{"compound": "KLaZrSnO6", "space_group": "I-4", "method": "DFT (PBEsol)", "volume [Å³/atom]": 13.4}
{"compound": "Pb2SBr2", "space_group": "R-3m", "method": "rev-vdW-DF2", "remark": "doubtful: it relaxed to a cell whose proportions differ from the given one's by over 8%", "volume [Å³/atom]": 31.6}
{"compound": "AgTeCl6", "space_group": "Fm-3m", "method": "PET-MAD-S 1.6 (machine-learned potential)", "volume [Å³/atom]": 33.0}
{"compound": "LiLuTe2", "space_group": "P-3m1", "method": "SCAN+rVV10", "volume [Å³/atom]": 27.2}
{"compound": "Cs2K2ZnSb2", "space_group": "R-3m", "method": "TPSSh", "volume [Å³/atom]": 48.2}
{"compound": "Sc3C", "space_group": "Immm", "method": "hybrid DFT (HSE06)", "volume [Å³/atom]": 19.6}
{"compound": "RbNaCdO2", "space_group": "C2/c", "method": "AM05", "volume [Å³/atom]": 18.3}
{"compound": "Ti2NbGe", "space_group": "P21/m", "method": "r2SCAN+D3(BJ)-ATM", "volume [Å³/atom]": 16.1}